First-principles data

1. intermetallic La₆Ir₂CoAu [#146], Pt incorporated on the Ir sublattice (Pt_Ir) (next to 1 Co and 6 La), 1 in 6: r²SCAN+rVV10 ΔE_sub -0.70 eV